Measurements on Rb (Im-3m) find a plasma energy of 3.65 eV (from optical plasma edge, core polarisation neglected). When face-centered cubic Rb is calculated with GGA-PBEsol, the near-Fermi-level density of states (DOS, window half-width ≈ 0.2 eV) is 0.900 states/eV per atom, the Fermi velocity averaged over the Fermi surface is 7.181 10⁵ m/s, the unscreened plasma energy averaged over polarisation directions is 3.792 eV, the orientation-averaged ρλ product is 24.90 10⁻¹⁶ Ω m² and the energy relative to bcc is -3.66 meV atom⁻¹.
When ScAu2 [I4/mmm, no. 139] is calculated with DFT-LDA, the near-Fermi-level density of states (DOS, window half-width ≈ 0.2 eV) is 0.340 states/eV per atom and the Fermi velocity averaged over the Fermi surface is 5.916 10⁵ m/s.
When C54 TiSi2 (+1.5% strain along the [010] axis, no transverse cell relaxation) is calculated with DFT-LDA, the near-Fermi-level density of states (DOS, window half-width ≈ 0.2 eV) is 0.358 states/eV per atom, the strain-induced change in total energy is 3.148 meV atom⁻¹ and the stress along the uniaxial loading direction (positive for tension) is 4.800 GPa.
We ran r2SCAN meta-GGA on ZrHf3C4 [Pmmm, no. 47] (in the ZrTa3C4 lattice) and found that its near-Fermi-level density of states (DOS, window half-width ≈ 0.2 eV) is 0.118 states/eV per atom.
When SrAlSi [P-6m2, no. 187] is calculated with GGA-PBEsol, the near-Fermi-level density of states (DOS, window half-width ≈ 0.2 eV) is 0.413 states/eV per atom, the Fermi velocity averaged over the Fermi surface is 5.790 10⁵ m/s, the unscreened plasma energy averaged over polarisation directions is 4.038 eV, the basal-plane Drude plasma energy ħω_p is 4.359 eV, the ω_p ∥ c is 3.304 eV and the orientation-averaged ρλ product is 18.40 10⁻¹⁶ Ω m².
We ran MS2 on L21 TiCu2In and found that its near-Fermi-level density of states (DOS, window half-width ≈ 0.2 eV) is 0.460 states/eV per atom and its Fermi velocity averaged over the Fermi surface is 4.660 10⁵ m/s.
We ran PW91 on RhAl3 [Pm-3m] and found that its near-Fermi-level density of states (DOS, window half-width ≈ 0.2 eV) is 0.337 states/eV per atom, its polycrystalline shear modulus in the Voigt-Reuss-Hill approximation is 41.32 GPa, its Hill Young's modulus E_H is 112.4 GPa, its single-crystal elastic constant C11 is 199.3 GPa, its single-crystal elastic constant C12 is 101.4 GPa and its single-crystal elastic constant C44 is 36.89 GPa.
When SrZn2Sb2 [P-3m1] (on the lattice of CaZn2Sb2) is calculated with revTPSS (remark: doubtful), the near-Fermi-level density of states (DOS, window half-width ≈ 0.2 eV) is 0.042 states/eV per atom.
We ran GGA-PBEsol on PtSnO2 [R-3m, no. 166] and found that its near-Fermi-level density of states (DOS, window half-width ≈ 0.2 eV) is 0.384 states/eV per atom, its polycrystalline shear modulus in the Voigt-Reuss-Hill approximation is 23.88 GPa, its Hill Young's modulus E_H is 67.45 GPa, its single-crystal elastic constant C11 is 137.3 GPa, its single-crystal elastic constant C12 is 92.20 GPa and its single-crystal elastic constant C13 is 134.3 GPa.
When full-Heusler LiPd2Ge is calculated with GGA-PBEsol, the near-Fermi-level density of states (DOS, window half-width ≈ 0.2 eV) is 0.444 states/eV per atom and the Fermi velocity averaged over the Fermi surface is 7.206 10⁵ m/s.
We ran GGA-PBEsol on PtAg [R-3m] (on the lattice of PtCu) and found that its near-Fermi-level density of states (DOS, window half-width ≈ 0.2 eV) is 0.369 states/eV per atom and its Fermi velocity averaged over the Fermi surface is 8.538 10⁵ m/s.
We ran PW91 on rock salt ScAs (P = 4 GPa) and found that its near-Fermi-level density of states (DOS, window half-width ≈ 0.2 eV) is 0.130 states/eV per atom.